DFT results

Hg3ZnTe4 (Pmm2) by HSE -> calculated bandgap energy 0.36 eV